Computed values

* hexagonal dicobalt germanide [P6_3/mmc]: DFT (LDA) DOS near EF (about ±0.2 eV) 1.098 states/eV per atom
* VZr3C4 [Pm-3m]: DFT-PBEsol DOS near EF (about ±0.2 eV) 0.342 states/eV per atom, Hill-averaged shear modulus GH 174.4 GPa, polycrystalline Young's modulus (Hill) 422.8 GPa, elastic tensor component C11 517.1 GPa, elastic tensor component C12 108.8 GPa, elastic tensor component C44 157.0 GPa
* RuPbO3S [Amm2]: DFT-PBE DOS near EF (about ±0.2 eV) 0.587 states/eV per atom, spin polarisation of the electronic states near the Fermi level -11.32 %, largest on-site spin moment 0.951 μB
* Al2CuTi [Imm2], +3% uniaxial strain along [010]: DFT-PBE DOS near EF (about ±0.2 eV) 0.862 states/eV per atom, average band velocity magnitude at EF 3.415 10⁵ m/s, strain energy 7.330 meV atom⁻¹
* PdNiSi [F-43m]: LDA (VWN) DOS near EF (about ±0.2 eV) 0.581 states/eV per atom, average band velocity magnitude at EF 6.949 10⁵ m/s
* Cu2HN [R3m]: optB88-vdW DOS near EF (about ±0.2 eV) 0.150 states/eV per atom, average band velocity magnitude at EF 2.056 10⁵ m/s
* GaCe3 [Pm-3m], at 1 GPa: DFT (LDA) DOS near EF (about ±0.2 eV) 2.969 states/eV per atom, average band velocity magnitude at EF 1.519 10⁵ m/s
* MnFe4Pt2Ni3 [Pm]: DFT-PBE DOS near EF (about ±0.2 eV) 0.702 states/eV per atom, spin polarisation of the electronic states near the Fermi level -41.82 %, largest on-site spin moment 3.352 μB
* Au2AgIn2 [P3m1]: DFT (LDA) (remark: doubtful) DOS near EF (about ±0.2 eV) 0.330 states/eV per atom
* Pb2Si3 [C2/m]: DFT (LDA) DOS near EF (about ±0.2 eV) 0.097 states/eV per atom
* Al3Ir [P-6m2]: LAK DOS near EF (about ±0.2 eV) 0.364 states/eV per atom
* NbSiC2 [R3m]: DFT-PBE DOS near EF (about ±0.2 eV) 0.463 states/eV per atom, average band velocity magnitude at EF 3.369 10⁵ m/s
* B20 manganese monosilicide: PW91 DOS near EF (about ±0.2 eV) 0.650 states/eV per atom, spin polarisation of the electronic states near the Fermi level -41.52 %, largest on-site spin moment 0.933 μB; vs measured: ordered moment 0.4 μB (cubic B20, for Mn, helimagnetic ordered state)
* simple cubic tin: LDA+SOC (remark: doubtful) DOS near EF (about ±0.2 eV) 0.509 states/eV per atom
* TaTiSiGe [Pmmm], -4.5% biaxial strain in the (001) plane, other dimensions held: AM05 (remark: doubtful: the average over energy may be far from the value at the Fermi level itself, and can even change the other way) DOS near EF (about ±0.2 eV) 0.485 states/eV per atom
* W3GaN [Pm-3m]: DFT-PBE DOS near EF (about ±0.2 eV) 0.487 states/eV per atom